DFT results

When neutral P on the Ga site (next to 1 N) in Al2Ga2N3P (R3m) (supercell size: 32 atoms) is calculated with LDA, the electronic DOS in a window of about ±0.4 eV centered on the Fermi energy is 0.051 states/eV per atom. We ran PBEsol+D3(BJ) on a (100) film of Ba2MgAsSb (about 10 Å thick (on the ordered crystal's own axes), with Ca for the outermost Ba) and found that its conduction band minimum below the vacuum level is 2.48 eV. When a neutral native Sn interstitial in SnTl2MgTe4 (I-42m) (supercell size: 32 atoms) is calculated with HSE06, the calculated largest energy gap near the Fermi level is 0.458 eV and the calculated energy gap between occupied and unoccupied states is 0.458 eV. When a neutral vacant Pt site (site 1 of 4) in CuPt2 (P3m1) (supercell size: 36 atoms) is calculated with r²SCAN+SOC, the electronic DOS in a window of about ±0.4 eV centered on the Fermi energy is 0.775 states/eV per atom.